Simulation summary

PdPt6Cu intermetallic (Fm-3m, No. 225) by r2SCAN -> density ρ 18.80 g/cc, energy above the convex hull of competing phases 2 meV per atom, E_coh 5.32 eV atom⁻¹, DOS(E_F) 1.18 per eV per atom
SbAsSe3 (P2_1/c, No. 14) by r2SCAN+D4 -> density ρ 5.14 g/cc, energy above the convex hull of competing phases 18 meV per atom
Cu2CdGeTe2Se2 (C2, No. 5) by r2SCAN -> density ρ 5.84 g/cc, energy above the convex hull of competing phases 21 meV per atom, E_coh 3.10 eV atom⁻¹
Sr2F5 (C2/m) by r2SCAN -> density ρ 3.87 g/cc, energy above the convex hull of competing phases 33 meV per atom, E_coh 4.75 eV atom⁻¹
Li3LaPd2 intermetallic (P6/mmm, No. 191) by r2SCAN -> density ρ 5.54 g/cc, energy above the convex hull of competing phases 36 meV per atom, E_coh 3.24 eV atom⁻¹, DOS(E_F) 0.28 per eV per atom
Zr3Tc intermetallic (Immm, No. 71) by r2SCAN -> density ρ 7.49 g/cc, energy above the convex hull of competing phases 4 meV per atom, E_coh 6.07 eV atom⁻¹, DOS(E_F) 0.84 per eV per atom
LuAg16Ga7Al8S32 (I-4, No. 82) by r2SCANh -> density ρ 4.36 g/cc, energy above the convex hull of competing phases 16 meV per atom
Ca2Cu3Zn2 intermetallic (Cmcm, No. 63) by r2SCAN+rVV10 -> density ρ 5.22 g/cc, energy above the convex hull of competing phases 46 meV per atom, E_coh 3.03 eV atom⁻¹, DOS(E_F) 0.50 per eV per atom
Cu7In8GeTe16 (I-4, No. 82), no spin by HSEsol -> density ρ 5.93 g/cc
zirconium telluride (ZrTe4) (P2_1/m, No. 11) by r2SCAN -> density ρ 5.58 g/cc, energy above the convex hull of competing phases 13 meV per atom, E_coh 3.62 eV atom⁻¹
titanium copper nitride (Ti2CuN) (Cmcm, No. 63) by r2SCAN -> density ρ 5.99 g/cc, energy above the convex hull of competing phases 5 meV per atom, E_coh 5.61 eV atom⁻¹, DOS(E_F) 0.45 per eV per atom
Ni4Ta2O9 (P-3c1) by r2SCAN -> density ρ 7.83 g/cc, energy above the convex hull of competing phases 19 meV per atom, E_coh 6.07 eV atom⁻¹
CeCo2Ge2 (I4/mmm), no spin by r2SCAN -> density ρ 8.35 g/cc, E_coh 4.72 eV atom⁻¹, DOS(E_F) 0.99 per eV per atom
layered perovskite Ca3Ti2O7 by r2SCAN -> density ρ 3.82 g/cc, energy above the convex hull of competing phases 11 meV per atom, E_coh 6.35 eV atom⁻¹; vs experiment: density = 3.75 g/cm³ (annealed at 1200 C)
barium calcium arsenide (Ba2CaAs2) (Cmcm, No. 63) by r2SCAN+rVV10 -> density ρ 4.39 g/cc, energy above the convex hull of competing phases 33 meV per atom, E_coh 3.91 eV atom⁻¹
La2Al2Sn intermetallic (Cmcm, No. 63) by r2SCAN -> density ρ 5.32 g/cc, energy above the convex hull of competing phases 3 meV per atom, E_coh 4.35 eV atom⁻¹, DOS(E_F) 0.43 per eV per atom
titanium boride (Ti3B2) (P4/mbm, No. 127) by PBEsol -> density ρ 4.79 g/cc, energy above the convex hull of competing phases 87 meV per atom, DOS(E_F) 1.17 per eV per atom
BaAl2Sb2O7 (R32) by r2SCAN+rVV10 -> density ρ 4.46 g/cc, energy above the convex hull of competing phases 26 meV per atom, E_coh 5.49 eV atom⁻¹
molybdenum oxide (Mo13O33) (P1, No. 1) by r2SCAN+U -> density ρ 4.77 g/cc, energy above the convex hull of competing phases 45 meV per atom
tantalum tungsten nitride (Ta8W56N) (I4mm, No. 107), no spin by r2SCAN -> density ρ 18.79 g/cc, E_coh 7.96 eV atom⁻¹, DOS(E_F) 0.355 per eV per atom
monoclinic NiWO4 by r2SCAN+U -> density ρ 7.91 g/cc, energy above the convex hull of competing phases -62 meV per atom
rock-salt YTe (Fm-3m) by r2SCAN -> density ρ 6.14 g/cc, E_coh 4.72 eV atom⁻¹, DOS(E_F) 0.574 per eV per atom
Ba2MgGe2O7 (P-421m) by r2SCAN+rVV10 -> density ρ 4.77 g/cc, energy above the convex hull of competing phases -9 meV per atom, E_coh 5.48 eV atom⁻¹
molybdenum cobalt boride (Mo3CoB3) (Cmcm, No. 63) by r2SCAN -> density ρ 8.84 g/cc, energy above the convex hull of competing phases -5 meV per atom, E_coh 6.23 eV atom⁻¹, DOS(E_F) 0.46 per eV per atom